DFT (r2SCAN) predicts that Zr at the fcc Cu Σ27(115)[11̄0] symmetric tilt grain boundary (site of lowest segregation energy, one solute atom per 1.00 nm²) has a distance between the zirconium solute and its closest copper neighbor of 2.60 Å, a net Bader charge of the Zr solute of 1.58 e and a Voronoi volume of the Zr solute of 14.1 Å3.

r²SCAN + harmonic transition-state theory predicts that a near-interface Si dangling-bond defect backed by one Si and two O in SiO₂ on Si(110) (1.4 Å into the amorphous SiO2 from interface 1, total charge 0, reaction: among the atoms of Si• + H2S, a step that breaks S-H and forms Si-H) (remark: one path at one site in one model; a more direct path may be much lower; the products have a lower arrangement; only H's modes are counted; no tunnelling; not checked against measurements) has a hydrogen-to-deuterium isotope effect on the backward reaction rate at 125 °C of 2.3 and a hydrogen-to-deuterium isotope effect on the backward reaction rate at 400 °C of 1.8.

DFT (r2SCAN) predicts that Re at the coincidence interface of Mo(110) with N-terminated wurtzite AlN(000-1) (substituting on the most compressed Mo site, one solute atom per 0.84 nm², matched at 6:5 surface cells, rotated by 19.5°, AlN strained by 1.4% and -0.6%) (remark: not checked against measurements; an idealized interface, with no sites tried inside the AlN) has an energy of the segregated solute minus that of the solute on a substitutional site in bulk Mo of 0.40 eV.

hybrid DFT (HSE06) gives H_i near the interfaces of the HfO₂/SiO₂/Si(110) stack (1.2 Å into the Si from interface 1, the upper (110) face of Si against SiO2, bonded to 1 O at charge +1, bonded to 1 Si at charge -1) (remark: one site in one model; this method missed its lab check) an a_iso (29Si, atom with the most spin, q = 0) of -250.9 MHz.

DFT (PBEsol) gives an isolated Au adatom on the bare InP(110) surface (prior to any reaction with the substrate) (remark: the same calculation in r2SCAN+rVV10 missed its lab check; the program warned about an electronic state) an energy required to remove the adatom from the surface to vacuum as a free atom of 2.59 eV.

HSE06 + one-dimensional multiphonon theory predicts that a B-vacancy complex (VC–BC) in diamond (carbon) (total magnetic moment 2 μB for q = -1 and 1 μB for q = -2) (remark: the pair isn't bound at some charges; from an extrapolated curve; other routes probably dominate; such values missed their lab check badly, and real capture can be far faster) has a σ_n (direct multiphonon, 300 K, q = -1) of 2.2e-24 cm², a σ_n (direct multiphonon, 450 K, q = -1) of 1.9e-23 cm², an electron capture coefficient C_n at 300 K by direct multiphonon capture, initial charge state -1 of 3.8e-17 cm³/s and an E_a of the electron capture cross section around 300 K, defect initially in charge state -1 of 0.12 eV.

r²SCAN ΔSCF on r²SCAN+rVV10 geometries predicts that a C atom (bonded to 3 H and Al; one of 2 alike) of intact adsorbed AlMe2(OiPr) on NH₂- and H-passivated Si(100)-2×1 (one of each per dimer, NH₂ lining one side of the row and H the other) (at a coverage of 0.85/nm²) (remark: its lab check passed, but had no case like this) has a C 1s BE (vs. E_vac of the adsorbate-free surface, one-point calibration to experiment) of 287.35 eV.

ωB97M-V/SMD//B3LYP-D4 gives HCl-induced splitting of Ge(SiH₃)₃-OH (SiGe model cluster) at its Ge–O bond under aqueous conditions (associative reaction path, 1 M etchant as a preformed complex, 3 added explicit waters) (remark: this method missed its lab check; no saddle was found, so a constrained structure stands in for it) a ΔE_elec of the Ge–O bond-breaking transition state TS2 vs. separated reactants of -63.9 kJ mol⁻¹.

RPBE//r²SCAN+rVV10 gives the etch step (*O)2SiF(OH) + HF(g) + NH3(g) → (*O)2SiF2 + H2O(g) + NH3(g) (HF replacing OH, with NH3 as the proton's relay) on amorphous SiO2 with 4.1 OH per nm² (at a site where one Si atom starts bonded to F at 1.59, O at 1.59, O at 1.61, O at 1.63 Å, 1.45 nm² cell) (remark: not checked against measurements; one patch of a glass that a learned potential made; one site of one small amorphous model; the reference surface relaxed to a lower form; the surface is metastable, as it has a lower form) an energy of reaction between the separated reactants and the separated products of -0.17 eV.

PBEsol ΔSCF on r²SCAN+rVV10 geometries gives a Cl atom (bonded to W, and to 2 Rh of the surface; one of 2 alike) of intact adsorbed WCl5 on adsorbate-free Rh (111) facet (at a coverage of 1.01/nm²) (remark: not checked against measurements; includes a rearrangement of the slab; may be in another magnetic state; at best metastable, as a reacted form is lower) a Cl 2p3/2 binding energy shift relative to Cl bonded to H in gas-phase HCl (work function of the adsorbate-free surface added) of -3.30 eV.

ωB97M-V//ωB97X-D3(BJ) gives the gas-phase dissociation La(allyl)3⁻ → La(allyl)2 + allyl⁻ (remark: not checked against measurements) an energy of dissociation at 0 K of 2.89 eV.

PBEsol on HSE06 geometries predicts that antisite Si on the C sublattice complexed with Ga replacing Si (SiC–GaSi) in 4H-silicon carbide (4H polytype, charge 0, spin 1/2, on the hexagonal site of Si and the quasi-cubic site of C, about Cs symmetry, nucleus: Ga with 3 C at 1.95 to 1.96 Å and 1 Si at 2.29 Å, part of the defect, 2.29 Å from the atom with the most spin) (remark: a mean over unlike nuclei or directions) has a ⁶⁹Ga quadrupolar coupling constant C_Q of 43.9 MHz and a spin-up minus spin-down electron count in the atom's Voronoi cell of 0.140 electrons.

r²SCAN+rVV10 gives Be replacing Al (BeAl) in ordered Ga₀.₅Al₀.₅Sb (P4̄m2, #115) (ordered phase of the alloy) a Bader charge of the Be atom in charge state -1 of 1.48 e.

r²SCAN+rVV10 gives free-standing monolayer h-BN with a 13-atom hole (the three rings about one B) whose 9 rim atoms each carry one H (in a periodic sheet of 92 atoms) a total m_spin of 0.00 μ_B, a radius of the widest straight channel through the sheet (to the nuclei) of 2.93 Å, an out-of-plane buckling of 0.76 Å and a largest displacement of an atom as the defect relaxes of 0.74 Å.

DFT (r2SCAN) gives (0001) cleavage with Cu replacing Ru atoms at the fracture plane in ruthenium (P6₃/mmc, #194) (copper sheet concentration 5.26/nm², equivalent to 1 in every 3 primitive planar cells, neutral supercell, split at an interlayer distance of 2.13 Å) a cleavage stress σ at an opening of 2.2 Å (unrelaxed) of 6.45 GPa.

DFT (r2SCAN) gives the O atom (of those within 4 Å) whose 1s level changes most at an O vacancy holding two H (charge 0) in amorphous InGaZnO₄ generated with a cooling rate of 3 K/ps (remark: such values missed their lab check; a learned potential made the glass; some sites include a lasting rearrangement of the glass) a 8-site mean of the magnitude of C_Q = eQV_zz/h for O-17 of 4.47 MHz, a minimum magnitude of the ¹⁷O quadrupolar coupling constant C_Q over 8 sites of 2.15 MHz, a ¹⁷O NMR quadrupolar coupling magnitude abs(C_Q), highest of 8 sites of 6.19 MHz and a variability (1 SD) in the magnitude of the ¹⁷O QCC (C_Q) across 8 sites of 1.57 MHz.

hybrid DFT (HSE06) gives the Si-site vacancy in the interface region of SiO₂ on a 4H-SiC(11̄00) substrate (on the 4H-SiC side, 5.5 Å from interface 1, site with 4 C nearest neighbors) (remark: one site in one model; this method missed its lab check) a Fermi level above the 4H-SiC VBM at which charge states -1 and -2 have equal formation energy of 2.51 eV, an E_C − ε(-1/-2) of 4H-SiC of 0.63 eV, a thermodynamic charge-state transition energy (-1/-2) measured from the valence band top of amorphous SiO₂ of 4.67 eV, an E_CBM(a-SiO₂) − ε(-1/-2) of 2.81 eV, a Fermi level above the 4H-SiC VBM at which charge states -2 and -3 have equal formation energy of 2.92 eV and an E_C − ε(-2/-3) of 4H-SiC of 0.21 eV.

r²SCAN-D4//rev-vdW-DF2 gives the sublimation 1/2 Al2(C8H18As)2(Et)4(s) → AlAsC12H28(g) (C8H18As has SMILES CC(C)(C)[As-]C(C)(C)C) (molecular crystal, space group P2/c, 2 formula units per primitive cell, hypothetical packing copied from the In analogue) (remark: the same calculation in rev-vdW-DF2 missed its lab check on differences between like compounds) a static sublimation energy without vibrational contributions of 176.9 kJ mol⁻¹ and a heat of sublimation at 298 K (approximated as static energy − 2RT) of 172.0 kJ mol⁻¹.

rev-vdW-DF2 with HSE06 band edges gives an interstitial Ru atom (Ruᵢ) in ordered AlSb₀.₁₂₅As₀.₈₇₅ (F4̄3m, #216) (ordered compound, μ_i set to the pure elements) (remark: a lower state may be missing; not checked against measurements) a formation energy with the Fermi level at midgap of 2.25 eV and a most stable charge state with the Fermi level at midgap of 1 e.

DD-RSH-CAM gives interstitial Ru in InAlP2 (P-4m2) (remark: a lower state may be missing; a further charge may be stable; this method missed its lab check) an upper limit of the stable charge-state range of 2 e.

ωB97M-V/SMD//B3LYP-D4 predicts that the 2nd intermediate of OH⁻ with N(CH₃)₄⁺ cleaving the Si–Ge bond of Si(OH)₃–GeH₃ (cluster model, SiGe) in aqueous solution (3 further explicit waters, etchant at 1 mol/L, its parts already together, associative path; at this point: with the bond broken and a new group on the center) has an IAO atomic charge at the Si centre of 1.94 e and an IAO charge on the leaving Ge of -0.40 e.

HSE06 on r²SCAN geometries gives a Zn atom (bonded to 4 O; to 5 O without the defect; 3.83 Å from the defect) at an O vacancy (charge 0; the missing O was bonded to 2 Ga and 1 Zn; nearest metals Ga at 1.6 Å, Zn at 1.7 Å, Ga at 2.2 Å, Ga at 2.6 Å and In at 3.3 Å) in amorphous In-Ga-Zn oxide (In:Ga:Zn = 1:4:1) (remark: such values missed their lab check; a learned potential made the glass) a ⁶⁷Zn NMR quadrupolar coupling parameter C_Q of 22.0 MHz.

RPBE on r²SCAN+rVV10 geometries predicts that a shorted capacitor of wurtzite GaN (0001) between LaO-ended LaNiO3(001) electrodes (8 cation planes thick, cubic perovskite LaNiO3 strained to fit the film, single domain) (remark: not checked against measurements; an electrode reconstructed; an interface reacted) has a normal component of the electric field within the film (negative if directed against the polarisation) of -4.9 MV/cm.

LDA on r²SCAN+rVV10 geometries gives an orthorhombic (Pca2_1) Hf₀.₅Zr₀.₅O₂(001) ferroelectric capacitor with W(110) electrodes at zero bias (8 cation layers, ordered alloy, bcc W lattice-matched to the film, abrupt monodomain, P measured from cubic fluorite, top interface fully V-substituted in its outermost cation plane plus an extra 1/2 O per outermost cation, polarization directed away from the top interface) (remark: not checked against measurements; sensitive to spin) an n-type Schottky barrier shift at the top interface with respect to the stoichiometric case of 0.48 eV.

DFT (r2SCAN) predicts that Li on Al's site next to Si on Al's site in wurtzite AlN (P63mc) (in its lowest form at each charge) (remark: the spin is unsure; not checked against measurements) has a (0/+1) defect level above the top of the valence band of 0.18 eV, a pressure derivative of the (+1/0) level position above the valence-band maximum of -8 meV/GPa and a pressure coefficient of E_C − ε(+1/0) of 50 meV/GPa.

HSE06 on r²SCAN geometries predicts that an O atom (bonded to 2 In and 1 Ga; 3.37 Å from the defect) at an O vacancy holding one H (charge +1; as H on metal; the missing O was bonded to 2 In and 2 Ga; nearest metals Ga at 2.0 Å, In at 2.0 Å, In at 2.2 Å, Ga at 2.5 Å and Ga at 3.7 Å) in amorphous indium-gallium oxide (2:1 In:Ga) (remark: such values missed their lab check; a learned potential made the glass) has an oxygen-17 quadrupolar coupling C_Q of 5.19 MHz.

ωB97M-V/SMD//B3LYP-D4 predicts that the aqueous cleavage of the Ge-Si bond of Ge(OH)2-Si on an edge of a ten-atom cage cut from silicon and capped with H, as on a (100) face, with Si elsewhere (a cluster model of SiGe) by HF (explicit solvation by 3 further H2O, 1 mol dm⁻³ etchant, by an associative mechanism) (remark: this method missed its lab check) has a ΔE_el(separated reactants → reactant complex) of -45.1 kJ mol⁻¹, an electronic energy change from the separated reactants to the first transition state (forming the Ge-F bond) of -13.2 kJ mol⁻¹, an electronic energy of adduct IM1 with respect to the separated reactants of -18.2 kJ mol⁻¹, a relative electronic energy of the second intermediate (bond cleaved, new group at the center, separated reactants set to zero) of 60.7 kJ mol⁻¹, an electronic energy of TS3 (2 H transfers) relative to the separated reactants of 88.6 kJ mol⁻¹ and an electronic energy of the product complex relative to the isolated reactants of -51.7 kJ mol⁻¹.

r²SCAN on r²SCAN+rVV10 geometries gives a Si atom (in Cl5Si2; bonded to 3 Cl and Si) of the adsorbed product of the step O-H* + Si2Cl6 → O-Si(SiCl3)Cl2* + HCl (SiCl3 = trichlorosilyl) on (OH + H)/Si₀.₅Ge₀.₅(100) (Si–OH and Ge–H on each dimer, alternate sides of the row) (at a coverage of 0.82/nm²) (remark: one random arrangement of the alloy; the product may have lower forms) a Si Bader charge (ground state) of 2.19 e, a Si Bader charge (core-hole state, incl. hole charge) of 1.36 e and an increase in the adsorbate's Bader electron population with the core hole (an overestimate of the charge transfer) of 0.11.

rev-vdW-DF2//r²SCAN+rVV10 gives the reaction Zr(OCH3)* + 3 F* → Zr vacancy + ZrF3(OCH3)(g) at a top Zr atom (originally bonded to 6 F) on a-ZrF₄ (periodic surface cell, 1.39 nm² in area) (remark: not checked against measurements; one site of one small amorphous model) an energy to desorb the etch product of 2.72 eV.

hybrid DFT (HSE06) gives a Ga dangling bond (backed by two As and one O) with Si in place of the Ga near the interface of Al2O3 on Ga-terminated GaAs(001) (0.5 Å into the GaAs from interface 2, the lower cation-terminated (001) face of GaAs against Al2O3) (remark: one site in one model) a total spin magnetic moment (q = 0) of 0.00 μ_B, a closest-neighbor bond length of the Si atom, to O, charge state 0 of 1.724 Å and a q_IAO(Si), charge state 0 of 0.42 e.

LAK with a full core hole on r²SCAN geometries predicts that an O atom (neighbours Zn at 1.90 Å (which has 4 O), Zn at 1.93 Å (4 O), Zn at 1.95 Å (4 O), Zn at 1.97 Å (4 O)) in amorphous indium-zinc oxide (1:5 In:Zn) (quenched structure 5, no defects, broadening of 1 eV, energy axis shifted so the ZnO peak matches experiment) (remark: not checked against measurements; a learned potential made the glass) has a maximum cross-section σ_max of the 1st of 3 O K-edge absorption peaks of 0.95 Mb, a cross section at the 2nd of 3 maxima in the O K-edge NEXAFS of 0.49 Mb and an O K-edge XAS peak height (absolute cross section, 3rd of 3 peaks) of 0.51 Mb.

HSE06-D3(BJ)//r²SCAN+rVV10 predicts that the etch step *GaCl2 + *N + HF(g) + HF(g) → *GaCl2-F + *N-H + HF(g), where F is shared with Ga and Ga (HF splitting its H-F bond over GaCl2 and N, with a second HF as the proton's relay) on 3/4-ML Cl-covered GaN(0001) (ML = one Cl per top Ga) (periodic surface cell, 1.05 nm² in area) (remark: not checked against measurements; other bonds change too; the polar slab has an unscreened field) has an energy of reaction at the most favorable site found, from isolated reactants to desorbed products of 0.57 eV.